First-principles data

| formula | symmetry | system | functional | computed VBM–CBM gap [eV] |
|---|---|---|---|---|
| SnSiC2 | P-4m2 | +2.4% biaxial strain in the (001) plane | PBE0 | 3.0 |